Q: What does rev-vdW-DF2//r2SCAN+rVV10 give for the reaction Ga(CH3)3(g) + H* → Ga(CH3)2* + CH4(g) (exchange with a surface group; the molecule's C atom bonds to the surface group's H atom, and the rest of the molecule stays on the surface) at a surface Ga atom on GaN(0001) surface with hydrogen adatoms (θ_H = 0.75 ML, cell area 1.05 nm²) (remark: not checked against measurements; other bonds change too)?
A: The activation energy from the start of the reaction path is 2.15 eV and the apparent activation energy (TS relative to the separated reactants) is 0.98 eV.

Task: estimate the RPBE//r2SCAN+rVV10 result for the reaction (O)2AlCl* + H2O → (O)2Al(OH)* + HCl (co-reactant's ligand exchange; following O-H* + AlCl3 → O-AlCl2* + HCl and then O-H* + O-AlCl2* → (O)2AlCl* + HCl; the grafted Al is bonded to two O and one OH of the surface) on hydroxyl-terminated α-Al$_2$O$_3$(0001), 15.3 bridging OH per nm² (1.37 nm² surface cell) (remark: r2SCAN+rVV10 missed its lab check on barriers; the saddle may be that of another motion).
Answer: energy barrier measured from the adsorbed state 0.48 eV, apparent activation energy (TS relative to the separated reactants) 0.21 eV, E$_b$,rev from an intermediate state 0.31 eV and maximum uphill energy along the full pathway through desorption, from any state to any later one 0.78 eV

Q: What does RPBE//r2SCAN+rVV10 give for the etch step (*Ge)2(*GeCl)GeCl → the surface without it + GeCl2(g) (GeCl2 leaving, with its neighbour's Cl; once the site has reacted with 1 Cl2) on clean p(2×2)-reconstructed Ge(100) surface with buckled dimers (1.28 nm² surface cell) (remark: r2SCAN+rVV10 missed its lab check on barriers; a higher saddle may lie on the way; for the first to leave a perfect terrace; it's only for a move to another site; other bonds change too; the saddle covers only part of the step; the saddle may be that of another motion)?
A: The activation energy barrier is 1.75 eV, the reverse barrier height referenced to an intermediate is 0.58 eV and the effective activation energy E$_a$,eff (largest uphill climb from any state to a later one, desorption included) is 2.37 eV.

Q: What does rev-vdW-DF2//r2SCAN+rVV10 give for the etch step (*O)3Si(OH) + H2O(g) → (*O)2Si(OH)2 + *OH (H2O breaking the Si-O back bond) on amorphous SiO2 with 2.1 OSiMe3 and 2.1 OH per nm² (at the Si that starts bonded to O at 1.60, O at 1.61, O at 1.62 and O at 1.65 Å, whose 1.65 Å bond breaks, 1.45 nm² cell) (remark: r2SCAN+rVV10 missed its lab check on barriers; a higher saddle may lie on the way; one patch of a glass that a learned potential made; one site of one small amorphous model)?
A: The activation energy E$_a$ with respect to the adsorbed reactant state is 1.45 eV, the E(TS) − E(separated reactants) is 0.95 eV and the reverse barrier is 1.01 eV.

Task: estimate the rev-vdW-DF2//r2SCAN+rVV10 result for the etch step (*Si)3Si(OH) + H2O(g) → (*Si)2Si(OH)2 + *SiH (H2O breaking the Si-Si back bond) on Si(111) with a monolayer of H (one on each outermost Si atom) (1.15 nm² surface cell) (remark: r2SCAN+rVV10 missed its lab check on barriers).
Answer: activation energy E$_a$ with respect to the adsorbed reactant state 1.94 eV, E(TS) − E(separated reactants) 1.50 eV and reverse barrier 1.60 eV

Task: estimate the r2SCAN+rVV10 result for the etch step CF3I(g) → CF3 (on 1 O and 1 Ti) + I (on 1 Ti) (CF3I breaking its C-I bond) on TiO$_2$ (rutile, P4₂/mnm, clean (110) surface) (1.15 nm² surface cell) (remark: not checked against measurements; sensitive to the slab's thickness).
Answer: energy barrier from the adsorbed state 1.99 eV, energy of the transition state relative to the isolated reactants 1.35 eV, reverse barrier 3.41 eV and max_(i<j) (E$_j$ − E$_i$) along the reaction path 1.99 eV

Task: estimate the optB88-vdW//r2SCAN+rVV10 result for the reaction Si(nBu)(OH)3 → C4H11O3Si* + H* (by O-H scission; Si(nBu)(OH)3 = butyltrihydroxysilane) on bare W(110) (1.13 nm² cell) (remark: r2SCAN+rVV10 missed its lab check on barriers; the adsorbed molecule has a nearly broken bond).
Answer: reaction barrier from the adsorbed state 0.55 eV

Q: What does HSE06-D3(BJ)//r2SCAN+rVV10 give for the reaction O-Ti(NMe2)3* + H2O → O-Ti(NMe2)2(OH)* + HNMe2 (co-reactant's ligand exchange; following O-H* + Ti(NMe2)4 → O-Ti(NMe2)3* + HNMe2; the grafted Ti is bonded to two O of the surface) on amorphous InGaZnO$_4$ with 6.9×10¹⁴ OH/cm² (1.16 nm² surface cell) (remark: r2SCAN+rVV10 missed its lab check on barriers; a higher saddle may lie on the way; one patch of a glass that a learned potential made)?
A: The energy barrier measured from the adsorbed state is 0.83 eV, the apparent activation energy (TS relative to the separated reactants) is -0.14 eV, the E$_b$,rev from an intermediate state is 0.66 eV and the maximum uphill energy along the full pathway through desorption, from any state to any later one is 1.01 eV.

Task: estimate the PBE0-D3(BJ) on r2SCAN+rVV10 geometries result for the reaction Si-C + NH3 → Si-NH2 + H-C of one molecule with one Si-C bond in hydrogenated amorphous SiCN with 39 atomic percent hydrogen (simulated as Si$_{36}$N$_{22}$C$_{28}$H$_{54}$) (at the bond with the lowest TS energy found) (remark: barely checked against measurements; the glass is a bond-switching model; probably about 0.2 eV too low, to judge by coupled cluster on molecules).
Answer: activation energy E$_a$ from the lowest-energy pre-reaction state at the bond 0.83 eV

Task: estimate the optB88-vdW//r2SCAN+rVV10 result for the reaction C3H7O* + H* → iPrOH at a full inhibitor layer of isopropanol (bound by iPrOH + OH* → C3H7O* + H2O; 5.0 per nm²) on amorphous HfO$_2$ with 6.7 OH per 100 Å² of surface (1.19 nm² supercell) (remark: r2SCAN+rVV10 missed its lab check on layers' densities and losses; one patch of a glass that a learned potential made).
Answer: activation energy E$_a$ 0.47 eV, reaction energy with products adsorbed 0.07 eV, energy of reaction to the separated products 1.13 eV and E$_{des}$ of the gaseous product 1.06 eV

Task: estimate the r2SCAN+rVV10 result for the reaction Ru(EtCp)2 → C14H17Ru* + H* (by C-H scission, on the surface's metal atoms; Ru(EtCp)2 = bis(ethylcyclopentadienyl)ruthenium) at a full inhibitor layer of butylamine (bound by BuNH2 → C4H10N* + ½ H2; 5.6 per nm²) on bare TiN(100) slab (1.78 nm² supercell) (remark: not checked against measurements; a higher saddle may lie on the way; from a constrained structure, not a true saddle; its electronic state is in doubt; other bonds change too).
Answer: reaction barrier from the adsorbed state 2.81 eV

Q: What does rev-vdW-DF2//r2SCAN+rVV10 give for the reaction PH3(g) → PH2* + H* (dissociative adsorption; PH2 goes to the Si atom and H to the C atom) at the two atoms of one dimer (bare Si and bare C) on bare Si(001)-2×1 surface (2.36 nm² surface cell) (remark: r2SCAN+rVV10 missed its lab check on barriers; the adsorbed state is at another site)?
A: The energy barrier measured from the adsorbed state is 0.96 eV.

Q: What does r2SCAN+rVV10 give for the etch step XeF2(g) → F (on 2 Cu) + XeF (on 2 Cu) (XeF2 breaking its Xe-F bond) on pristine Cu(110) surface (1.08 nm² surface cell) (remark: not checked against measurements; no saddle was found)?
A: The activation energy from the initial state is 0.00 eV.

Q: What does rev-vdW-DF2//r2SCAN+rVV10 give for the etch step HF(g) → F (on 1 W) + H (on 1 O) (HF splitting its H-F bond, starting over W and O) on bare monoclinic WO3(001) (1.08 nm² cell) (remark: not checked against measurements)?
A: The energy barrier from the adsorbed state is 0.61 eV, the energy of the transition state relative to the isolated reactants is -0.08 eV and the reverse barrier is 0.23 eV.

Q: What does RPBE//r2SCAN+rVV10 give for the reaction Al(CH3)3(g) → Al(CH3)2* + CH3* (dissociative adsorption; Al(CH3)2 goes to the As atom and CH3 to the Al atom) at two bonded surface atoms (bare Al and bare As) on clean AlAs(110) (1.36 nm² cell) (remark: r2SCAN+rVV10 missed its lab check on barriers)?
A: The energy barrier measured from the adsorbed state is -0.05 eV, the apparent activation energy (TS relative to the separated reactants) is -0.35 eV, the reverse barrier is 0.00 eV and the ΔE‡_overall, largest rise from any state to a subsequent one is 0.00 eV.

Task: estimate the RPBE//r2SCAN+rVV10 result for the etch step *RuCl + *Cl → RuCl2(g) (the Ru is an adatom, and takes Cl from the terrace) on Ru(0001) whose terrace holds 4.0 Cl atoms per nm² (1.01 nm² surface cell) (remark: not checked against measurements; a higher saddle may lie on the way).
Answer: activation energy barrier 0.47 eV

Task: estimate the r2SCAN+rVV10 result for the reaction aniline → NHPh* + H* (by N-H scission) on disordered RuO$_2$ layer on Ru(0001), with 3.8 OH per nm² (a model of ruthenium's native oxide) (1.57 nm² supercell) (remark: this method missed its lab check on barriers; one patch of a glass that a learned potential made).
Answer: reaction barrier from the adsorbed state 1.21 eV and apparent barrier (transition state vs. separated reactants) -0.68 eV

Q: What does rev-vdW-DF2//r2SCAN+rVV10 give for the etch step *TaCl3 + *Cl → TaCl4(g) (the Ta is an adatom, and takes Cl from the terrace) on Ta(110) whose terrace holds 0.8 Cl atoms per nm² (1.23 nm² surface cell) (remark: not checked against measurements; a higher saddle may lie on the way; its electronic state is in doubt)?
A: The activation energy barrier is 0.75 eV and the barrier for the reverse step, starting from the adsorbed products is 0.04 eV.

Task: estimate the r2SCAN+rVV10 result for the reaction C4H10O3P* + H2O → BuPO3H2 + OH* at a full inhibitor layer of butylphosphonic acid (bound by BuPO3H2 + OH* → PC4H10O3* + H2O; 5.6 per nm²) on Cu native-oxide surrogate, Cu$_2$O(100) with 5.6 bridging OH per square nanometer (1.43 nm² supercell) (remark: this method missed its lab check on layers' densities and losses; a higher saddle may lie on the way).
Answer: reaction barrier from the adsorbed state 1.26 eV and apparent barrier (transition state vs. separated reactants) 1.10 eV

Q: What does optB88-vdW//r2SCAN+rVV10 give for the reaction N-H* + AlMe3 → N-AlMe2* + CH4 (AlMe3 = trimethylaluminium) on a-Si$_3$N$_4$ with an areal density of 4.3 per nm² for NH$_2$ and 4.3 per nm² for NH (1.16 nm² supercell) (remark: r2SCAN+rVV10 missed its lab check on barriers; its edge-sharing tetrahedra may be unusually reactive; one patch of a glass that a learned potential made; the slab has a lower form)?
A: The reaction barrier from the adsorbed state is 1.01 eV and the apparent barrier (transition state vs. separated reactants) is -0.62 eV.

Q: What does HSE06-D3(BJ)//r2SCAN+rVV10 give for the reaction O-H* + HfCp(OMe)3 → O-Hf(OMe)3* + CpH (HfCp(OMe)3 = (cyclopentadienyl)trimethoxohafnium) on Co native oxide surface model: wurtzite CoO(0001), 5.7 OH/nm², all bridging (1.40 nm² supercell) (remark: r2SCAN+rVV10 missed its lab check on barriers; includes a rearrangement of the surface; other bonds change too)?
A: The reaction barrier from the adsorbed state is 0.64 eV.

Task: estimate the RPBE//r2SCAN+rVV10 result for the etch step *MoO2F + *F → MoO2F2(g) (the Mo is an adatom, and takes F from the terrace) on Mo(110) whose terrace holds 8.0 F atoms per nm² (1.12 nm² surface cell) (remark: not checked against measurements; the products lie above the transition state; the saddle covers only part of the step; the saddle may be that of another motion).
Answer: activation energy barrier, intermediate as reference 0.39 eV and effective activation energy E$_a$,eff (largest uphill climb from any state to a later one, desorption included) 1.45 eV

Q: What does r2SCAN+rVV10 give for the reaction Zn(CH3)2(g) → ZnCH3* + CH3* (dissociative adsorption; ZnCH3 goes to the Ga atom and CH3 to the As atom) at the two atoms of one dimer (bare Ga and bare As) on clean c(4×4)α-reconstructed GaAs(001) surface (central dimer of the block, 1.28 nm² surface cell) (remark: this method missed its lab check on barriers; a barrierless path may exist; a lower path may exist)?
A: The energy barrier measured from the adsorbed state is 0.56 eV, the apparent activation energy (TS relative to the separated reactants) is 0.10 eV, the E$_b$,rev from an intermediate state is 1.28 eV and the ΔE‡_overall, largest rise from any state to a subsequent one is 0.56 eV.

Q: What does HSE06-D3(BJ)//r2SCAN+rVV10 give for the etch step *ZnF2 + *O + HF(g) + H2O(g) → *ZnF2-F + *O-H + H2O(g) (HF splitting its H-F bond over ZnF2 and O, with H2O as the proton's relay) on fluorinated wurtzite ZnO(0001), with 5.6 bridging F per nm² (1.08 nm² surface cell) (remark: not checked against measurements; a higher saddle may lie on the way; the barrier may be largely the molecule's release from another site; the polar slab has an unscreened field)?
A: The energy barrier from the adsorbed state is 1.39 eV and the energy of the transition state relative to the isolated reactants is -0.64 eV.